DFT results

amorphous InGaZnO4, O atom (neighbours In at 2.05 Å (which has 5 O), In at 2.09 Å (6 O), In at 2.16 Å (6 O); 2.6 Å from the defect) at interstitial H (charge -1; as H on metal; nearest metals In at 1.7 Å, Ga at 2.4 Å, In at 2.6 Å, In at 3.1 Å and In at 3.2 Å) by HSE06 on r²SCAN geometries (remark: such values missed their lab check; a learned potential made the glass; usually not the lowest form at this charge) => ¹⁷O quadrupole coupling C_Q (eQV_zz/h) 4.60 MHz, η (EFG) 0.26